Simulation summary

crystal	space group	case	method	result
delta-Sb2Te	-	-	HSE06+D3(BJ)	density of electronic states g(E) within roughly 0.4 eV on either side of the Fermi level 0.143 states/eV per atom
Y2Au3Al4Sn	C222	-	r2SCAN+SOC	density of electronic states g(E) within roughly 0.4 eV on either side of the Fermi level 0.292 states/eV per atom
Ag1 Co1 Cu2 In1	Cmcm	-	TM	density of electronic states g(E) within roughly 0.4 eV on either side of the Fermi level 0.456 states/eV per atom; spin polarization near the Fermi level -28.52 %; maximum local spin moment 1.669 Bohr magnetons
body-centered cubic vanadium metal	-	substitutional Ti, x_Ti = 12.5%	HSE06	density of electronic states g(E) within roughly 0.4 eV on either side of the Fermi level 1.314 states/eV per atom